When orthorhombic FePtNi₆ (No. 25) (biaxially strained by -0.5% in the (001) plane) is calculated with DFT (PBE), the density of states N(E) averaged over approximately EF ± 0.2 eV is 1.301 states/eV per atom, the spin polarization near the Fermi level is -72.25 %, the highest spin magnetic moment among all atomic sites is 2.927 μB, the elastic strain energy is 0.579 meV per atom and the mean in-plane stress σ∥ (positive = tensile) is -1.585 GPa.